Calculated properties

Within DFT (r2SCAN), Nd2HfN3 in P-3m1 (remark: 4f moments left out) is found to have a magnetization M of 0.00 μ_B/atom. monoclinic Os$_3$Sb$_2$S$_4$ in P2$_1$/c, No. 14 was studied in r²SCAN+rVV10, where its shear modulus equals 93 GPa and its Young's modulus equals 233 GPa. The (211) surface plane of orthorhombic molybdenum cobalt boride Mo$_2$CoB$_2$ in Immm, No. 71 was studied in RPBE (remark: on (211), nearest to B and Co), where its RPBE activation energy for N$_2$ dissociation from the gas phase equals 0.54 eV, its dissociation barrier of adsorbed N$_2$ (RPBE) equals 0.99 eV and its transition-state energy E$_{TS}$ for dissociative adsorption of N$_2$ with the RPBE functional equals 0.54 eV. The (331) surface plane of cubic ruthenium vanadium germanide Ru$_2$VGe in Fm$\bar{3}$m, No. 225 was studied in DFT (r2SCAN), where its surface energy per unit area equals 2.08 J m-2.